formula & space group & system & functional & remark & computed bandgap [eV] \\
\hline
CrFe$_5$Ir$_2$N$_2$ & I4/mmm & - & DFT (LDA) & doubtful & 0.00 \\
V2STe3 & P-3m1 & - & optPBE-vdW & - & 0.00 \\
Zr$_2$C & R$\bar{3}$m & - & DFT-r2SCAN & - & 0.00 \\
Sc$_2$MnAuC & P4/mmm & under 4 GPa pressure & HSE03 & not the ground state & 0.00 \\